DFT results

La3LuSe4F4 (Imm2) was studied in r²SCAN, where its mean atomic volume equals 25.2 Å^3/atom.
NbSi (Cmcm) was studied in r²SCAN, where its mean atomic volume equals 15.3 Å^3/atom.
Within HSE, Y3AuZn2 (P4/mmm) is found to have a mean atomic volume of 23.1 Å^3/atom.
Within r2SCAN+rVV10, Al2InP3 (P6_322) is found to have a mean atomic volume of 17.7 Å^3/atom.
Sc2In2AlN5 (R-3m) was studied in LDA, where its mean atomic volume equals 11.0 Å^3/atom.
Within HSE, NiCu2Al (P4/mmm) is found to have a mean atomic volume of 11.9 Å^3/atom.
Within MS-PBEl, VMoIrRh (Pmmm) is found to have a mean atomic volume of 14.0 Å^3/atom.
TaNbV2N4 (Pmm2) was studied in LDA, where its mean atomic volume equals 9.5 Å^3/atom.
Within GGA-PBEsol, Y3RuZn2 (P4/mmm) is found to have a mean atomic volume of 20.9 Å^3/atom.
LiMgAu2 (Cmmm) was studied in r²SCAN, where its mean atomic volume equals 16.1 Å^3/atom.
Cs2PbCl2I2 (I4/mmm) was studied in GGA-PBEsol, where its mean atomic volume equals 42.6 Å^3/atom.
Bi2As2STe5 (R3m) was studied in LDA, where its mean atomic volume equals 28.3 Å^3/atom.
Within r²SCAN, MgCdSSe (Pmm2) (at 1 gigapascals) is found to have a mean atomic volume of 25.2 Å^3/atom.
SrZn2AlSi (I4mm) was studied in r²SCAN, where its mean atomic volume equals 19.8 Å^3/atom.
GaAl2N3 (I4/mmm) (-0.8% equibiaxial strain in (001)) was studied in r²SCAN, where its mean atomic volume equals 8.6 Å^3/atom.
Ti3InB (Pm-3m) was studied in r²SCAN, where its mean atomic volume equals 16.1 Å^3/atom.